Computed values

Within HSE06, a threefold-coordinated N with a dangling bond (bonded to three Ga) near SiO₂/Al₀.₂₅Ga₀.₇₅N interfaces on polar Al₀.₂₅Ga₀.₇₅N faces (0.9 Å into the Al0.25Ga0.75N from interface 2, the N face, (000-1), of Al0.25Ga0.75N against SiO2, total charge 0, reaction: N• + H2 → N-H + H) (remark: one path at one site in one model; not checked against measurements) is found to have a reaction energy (final less initial state) of -0.42 eV.